When Si0.5Ge0.5 (alloy, amorphous) is measured, the optical gap is 1.43 eV (film, hydrogenated a-Si,Ge:H, about 50 at.% Ge, magnetron sputtered, Tauc plot). optB86b-vdW predicts that SiGe (space group Amm2, No. 38) (biaxially strained by +1.5% in the (101̄0) plane) has a calculated widest band gap in the vicinity of the Fermi level of 0.226 eV and a calculated energy of the lowest unoccupied state relative to the highest occupied state of 0.226 eV.

As measured, Mg2SiO4 (forsterite, Pnma) has a band gap of 8.4 eV (single crystal). r2SCANh gives magnesium orthosilicate (Mg₂SiO₄) (space group Cmc2₁, No. 36) a calculated widest band gap in the vicinity of the Fermi level of 6.719 eV and a calculated energy of the lowest unoccupied state relative to the highest occupied state of 6.719 eV.